Compound & System & Functional & Remark & ε(0/-2) − E$_{VBM}$ (monolayer MoS$_{2}$) [eV] & Trap depth ε(0/-2) below the monolayer MoS$_{2}$ CBM [eV] & 0/-2 trap level above the valence band edge of amorphous HfO$_{2}$ [eV] & Thermodynamic transition level (0/-2), energy below the conduction band minimum of amorphous HfO$_{2}$ [eV] \\
\hline
interstitial oxygen close to the interface of a-HfO$_{2}$ on 1L MoS$_{2}$ & 0.2 Å into the monolayer MoS2 from interface 2, bonded to 1 Hf + 1 S at charge 0, bonded to 1 H + 2 Hf at charge -2 & HSE06+D3(BJ) & one site in one model; the defect moves or rebonds away from this site; its depth differs with its charge; this method missed its lab check & 1.93 & 0.19 & 2.84 & 2.71 \\